| Crystal | Symmetry | Case | Theory | Remark | Result |
|---|---|---|---|---|---|
| VAl12 | Im-3 | (001) surface, 3.8 Å film | DFT-r2SCAN | - | net moment 0.29 μB per atom |
| TaIrZn2 | F-43m | - | WC | doubtful: the gap is so narrow that the bands may be crossed or inverted | calculated smallest direct gap 0.926 eV |
| K2Rb3AuO2Te | #25 | - | PBEsol+D3(BJ) | doubtful | mean electron mass 0.94 electron masses |
| Pd2Ag7(10-10) slab | #162 | film thickness 17.0 Å | r2SCAN+SOC | doubtful: it includes the strain energy of another functional's geometry | surface energy 1.24 J/m² |
| Hf3Ru2Ir | #123 | - | DFT-r2SCAN | - | lattice constant a 3.268 Å; lattice constant c 9.573 Å; density 15.11 g/cm³; mean distance to the nearest neighbour 2.806 Å; shortest distance between two atoms 2.804 Å |
| In5SnSbAs2Te | P1 | - | PET-OMat-S (machine-learned potential) | - | energy of formation -0.17 eV per atom |
| YBr3 | - | neutral Br vacancy in a sheet, 32-atom cell | HSEsol | doubtful: the cell's symmetry or starting geometry may have kept it from a lower structure | ionization potential 3.52 eV |
| AgVO3 | #15 | Ta_V center, on 1 of 8 sublattice sites | r2SCAN0 | doubtful: this method may have relaxed the cell to another structure than the given one | calculated widest gap near the Fermi level 4.538 eV; calculated gap between filled and empty levels 4.538 eV |
| BaTiO3 | #11 | Cs_Ba center, on 1 of 6 sublattice sites | BEEF-vdW | - | net spin moment of the cell 1.002 μB; largest spin moment on one atom 0.468 μB |
| PbSnO3 | #15 | N_O center (site 1 of 3), on 1 of 24 sublattice sites | GW (G₀W₀@r2SCAN) | - | calculated gap between filled and empty levels 1.377 eV |
| HfTe(11-20) slab | #187 | film thickness 5.5 Å | DFT-r2SCAN | - | work function 3.71 eV |
| V2Pt9Ag | #123 | Ir_Pt center (site 1 of 4), on 1 of 18 sublattice sites | r2SCAN+rVV10 | - | density of states within about 0.4 eV of the Fermi level 0.875 states/eV per atom; spin polarisation near the Fermi level 26.83 %; largest spin moment on one atom 1.356 μB |
| Ni3Sb | #139 | - | DFT-PBEsol | - | calculated band gap 0.00 eV |
| MnNi5(1 0 0) slab | #65 | film thickness 3.5 Å | vdW-DF2 | - | density of states within about 0.2 eV of the Fermi level 1.491 states/eV per atom; spin polarisation near the Fermi level -67.12 %; largest spin moment on one atom 3.803 μB |
| Pd3V2S8 | - | P_S center (3-fold site) in a sheet, 12.5% P substitution | vdW-DF3-opt2 | doubtful: the cells may differ in a second way, such as a distortion that only some of them made, so their differences needn't come from the stated change | calculated widest gap near the Fermi level 1.238 eV; calculated gap between filled and empty levels 0.000 eV |
| ZrNiCuSi2 | I-4m2 | (100) surface, 3.7 Å film | DFT-PBEsol | - | surface energy 2.26 J/m² |
| Zr2VTe4(0 0 1) slab | #12 | film thickness 12.1 Å | DFT-PBEsol | - | work function 4.70 eV |
| ordered In0.375Ga0.25Al0.375P | #6 | Ga_Al (q = 0) center (site 3 of 3), 32-site supercell, all Δμ = 0 relative to the elemental phases | BEEF-vdW | doubtful: it includes the strain energy of another functional's geometry | defect formation energy 0.45 eV |
| MgBeSn2As4 | I-4 | - | DFT-PBEsol | - | calculated band gap 0.49 eV |
| Co2RuNiCu3 | #38 | - | DFT-r2SCAN | - | calculated band gap 0.00 eV |
| Y2Sc3SiTe5 | #12 | - | MACE-MPA-0 (machine-learned potential) | - | transverse speed of sound in a polycrystal 2.533 km/s; elastic Debye temperature 271.8 K |
| Mg4In3(0001) slab | #176 | film thickness 5.3 Å | DFT-r2SCAN | - | density of states within about 0.2 eV of the Fermi level 0.524 states/eV per atom |
| SrFeRhAs2 | I-4m2 | (100) surface, 6.0 Å film | DFT-HSE06 | - | density of states within about 0.2 eV of the Fermi level 0.201 states/eV per atom; spin polarisation near the Fermi level 49.04 %; largest spin moment on one atom 3.056 μB |
| Sn2ZrF8 | #12 | Bi_Sn center, on 1 of 6 sublattice sites | BEEF-vdW | doubtful: it includes the strain energy of another functional's geometry | substitution energy 1.72 eV |